Task: estimate the r²SCAN result for TiIrBi (space group F-43m).
Answer: bulk elastic modulus 151 GPa

Q: What does LDA give for PdGa₂ (space group #225)?
A: The bulk elastic modulus is 122 GPa.

Task: estimate the r²SCAN result for Gd2Mn2Ni5Cu3 (space group Cmcm).
Answer: bulk elastic modulus 130 GPa

Task: estimate the r²SCAN result for Hf₄SnGe₃Te₄ (space group #111).
Answer: bulk elastic modulus 39 GPa